At the HSE06 hybrid DFT level, rhombohedral GaAlB₂N₄ in R3m, #160 (biaxially strained by +2% in the (0001) plane) shows a theoretical band gap of 4.18 eV. At the DD-RSH-CAM level, tetragonal BeHgS₂ in P-4m2, #115 ([001] axis strained uniaxially by -1.5%) shows a theoretical smallest direct gap of 2.352 eV. According to HSE06 hybrid DFT, RuPtNi2Ge2 in P4mm has a magnetic moment of 0.29 μB per atom. According to DFT (PBEsol), InGaNAs in P3m1 has a formation energy of -0.01 eV per atom. According to HSE06 hybrid DFT, tetragonal CaIr₂Al₃ in P4/mmm, #123 has a density of states within about 0.2 eV of the Fermi level of 0.180 states/eV per atom, a shear modulus (Hill average) of 91.74 GPa, a Young's modulus (Hill average) of 222.3 GPa, an elastic constant C11 of 296.7 GPa, an elastic constant C12 of 55.67 GPa and an elastic constant C13 of 69.33 GPa. According to r2SCAN+rVV10, tetragonal SrNiSn₂Ge in I4mm, #107 has a formation energy of -0.48 eV per atom. At the MACE-MPA-0 (machine-learned potential) level, cubic MgZrMn₄ in F-43m, #216 shows a longitudinal speed of sound in a polycrystal of 5.748 km/s, a transverse speed of sound in a polycrystal of 2.945 km/s and an elastic Debye temperature of 406.0 K. At the r2SCAN meta-GGA level, rhombohedral Co₂Ge₂STe₃ in R3m, #160 (with the lattice vectors of Sn₂Ge₂STe₃) shows a magnetic moment of 0.18 μB per atom. At the AFQMC level, orthorhombic AuI in Cmme, #67 shows a cohesive energy of 2.511 eV/atom. Experimentally, AuI (P42/ncm) has a cohesive energy of 501 kJ/mol (heats of formation). According to r2SCAN meta-GGA, orthorhombic Al₄HfTiO₁₀ in Amm2, #38 (remark: doubtful) has an electron effective mass of 3.98 electron masses. According to PET-OMat-S (machine-learned potential), cubic MgRhCuSn in F-43m, #216 (remark: without LO-TO splitting) has a highest zone-center phonon of 253 cm⁻¹. According to v2-sregTM, Ge5SSe3Te in R3m (-1% biaxial strain in the (0001) plane) has a theoretical band gap of 0.15 eV. At the PBEsol+U level, rhombohedral KSmSe₂ in R-3m, #166 (at 1.5 GPa) shows a magnetic moment of 1.27 μB per atom. At the rMS-RPBEl level, orthorhombic Ba₂Sc₂Ag₂S₄TeSe in Amm2, #38 shows an electron effective mass of 0.97 electron masses. According to rVV10, orthorhombic AgNCO in Cmcm, #63 has a lowest optical phonon at the zone centre (negative if imaginary) of 24.59 cm⁻¹. At the PET-OMat-S (machine-learned potential) level, orthorhombic PbPtS₂Se₂ in Imm2, #44 (remark: without LO-TO splitting) shows a highest zone-center phonon of 306 cm⁻¹. At the PET-OMat-S (machine-learned potential) level, triclinic Cu₄Zn₂SiGeSe₅S₃ in P1, #1 shows a formation energy of -0.43 eV per atom. According to DFT (PBEsol), monoclinic GeSi₃C₃Sn in Cm, #8 (biaxially strained by +0.5% in the (010) plane) has a volume of 13.9 Å³ per atom. At the DFT (PBEsol) level, chalcopyrite CuAlSe₂ (biaxially strained by +2% in the (100) plane) (remark: doubtful) shows a mean electronic relative permittivity of 8.487 and a long-wavelength refractive index (mean over directions) of 2.913. In the lab, unstrained CuAlSe2 (chalcopyrite, I-42d) shows an electronic permittivity of 6.3 (from refractive index squared) and a refractive index of 2.6. According to r2SCAN meta-GGA, monoclinic Be₂Zn₂Se₃S in Cm, #8 has a static dielectric constant of 8.5. According to r2SCAN+D3(BJ), Sn2S3Se in P-1 has a lattice constant a of 6.489 Å, a lattice constant b of 7.398 Å, a lattice constant c of 7.399 Å, a density of 4.723 g/cm³, a mean distance to the nearest neighbour of 2.591 Å and a shortest distance from Se to its first shell of neighbours of 2.682 Å. According to AM05, hexagonal ScIr₃B₂ in P6/mmm, #191 has a volume of 12.7 Å³ per atom. At the HSE06 hybrid DFT level, hexagonal Ta₄Cr₃ in P6/mmm, #191 ([0001] axis strained uniaxially by +2.4%) (remark: without LO-TO splitting) shows a highest zone-center phonon of 317 cm⁻¹. At the DFT (PBEsol) level, monoclinic Fr₂CsI₃Cl₆ in C2/m, #12 shows a theoretical band gap of 2.15 eV.